DFT results

1. ZrTa3Ga2 (space group Fmm2), Hf replacing Ta (HfTa) (next to 4 Ga, 8 Ta and 3 Zr), 1 in 18: DFT-PBEsol substitutional energy -0.46 eV
2. (001)-oriented BaCdS2 surface (space group Pnma), 13.8 Å film: PET-OMat-S+D3(BJ) (machine-learned potential) surface energy σ 0.65 J/m^2
3. (10-10)-oriented Y3AuAl3Ge2 surface (space group P-62m), 6.0 Å film: DFT (r2SCAN) work function φ 2.95 eV
4. Ca3GaN (space group Pm-3m), neutral Ga monovacancy (VGa), 35-atom cell: DFT (LDA) density of states within about 0.4 eV of the Fermi energy 0.685 states/eV per atom